Calculated properties

formula, space group, theory, result
PbZrO3, R-3, r2SCAN, shear modulus (VRH average) 23.79 GPa; aggregate Young's modulus Y (VRH) 59.10 GPa; elastic constant C11 164.3 GPa; elastic constant C12 67.43 GPa; elastic constant C13 20.42 GPa
rhombohedral Ni₂CuAl₄, R3m, MACE-MPA-0 (machine-learned potential), shear modulus (VRH average) 38.88 GPa; aggregate Young's modulus Y (VRH) 104.4 GPa; elastic constant C11 139.9 GPa; elastic constant C12 87.75 GPa; elastic constant C13 79.76 GPa; elastic constant C33 239.7 GPa